| Compound | Symmetry | System | Functional | Remark | Onsite force constant Φ$_{ii}$ of the boron atom along any direction [eV/Å²] |
|---|---|---|---|---|---|
| ZB InP | - | B$_{In}$ defect, charge-neutral | PBEsol | - | 9.4 |
| zinc blende AsIn | No. 216 | B$_{In}$ defect, charge-neutral | PBEsol | the host's gap nearly or wholly closes in this functional | 8.3 |
| zinc blende GaP | - | B$_{Ga}$ defect, charge-neutral | r2SCAN | - | 10.9 |
| cubic AlP | - | B$_{P}$ defect, in the q = -2 charge state | HSE06 | - | 15.6 |